Task: estimate the r2SCAN result for full-Heusler SnTiNi2.
Answer: absorption cross section per particle volume (C_abs/V) for a small sphere immersed in water, 400 to 700 nm 7.9 μm²/μm³ and absorption cross section per particle volume (C_abs/V) for a small sphere immersed in water, 700 to 1350 nm 6.5 μm²/μm³